{"formula": "surface reaction N2O_ads → N2_ads + O_ads on Mo(110) with 1.7 × 10¹⁴ cm⁻² of preadsorbed C6H6", "case": "simulation cell of 1.75 nm² in the surface plane", "xc": "harmonic transition-state theory on r²SCAN+rVV10//rev-vdW-DF2", "remark": "the same calculation in rev-vdW-DF2 missed its lab check on clean surfaces' barriers", "log10 of the backward rate constant in s⁻¹ (300 °C, per site at unit coverages)": -18.2, "log10 of the reaction probability per collision from the gas (300 °C, if the layer doesn't block it)": 0.0}
{"formula": "wurtzite GaN", "sg": "P63mc", "case": "Ce on Ga's site, charge +1, no free-carrier scattering, 1e20 defects/cm³, averaged over directions", "xc": "HSE06 (partly with r²SCAN force constants) + T-matrix and Boltzmann transport", "remark": "the same calculation in r2SCAN missed its lab check on dopants that give free carriers; the defect's scattering is probably a little low", "lattice thermal conductivity at 300 K (free paths limited by boundaries to 20 nm) [W/(m K)]": 16.4, "lattice thermal conductivity at 300 K (free paths limited by boundaries to 100 nm) [W/(m K)]": 34.4, "lattice thermal conductivity at 300 K (free paths limited by boundaries to 1000 nm) [W/(m K)]": 56.9}
{"formula": "diffusion of the N self-interstitial along the (0001) twin boundary in WC-type TaN", "xc": "DFT (PBEsol)", "remark": "not checked against measurements", "migration barrier (along [11-20]) [eV]": 2.02, "migration barrier (along [-1100]) [eV]": 2.02, "migration barrier in the easiest direction minus the bulk's [eV]": -0.20, "migration barrier in the easiest direction minus the bulk's, plus the segregation energy [eV]": -0.08}
{"formula": "α-cristobalite SiO2(101) with 4.9 single silanols per nm²", "case": "band of the antisymmetric C-H stretch of CH3 bonded to O (2 modes per cell) at the reacting site after the step O-H* + Hf(MeCp)2Me(OMe) → O-Hf(MeCp)Me(OMe)* + MeCpH, 1.6 nm² cell", "xc": "rev-vdW-DF2", "remark": "the product may have lower forms", "mean length of the stretching bonds [Å]": 1.104}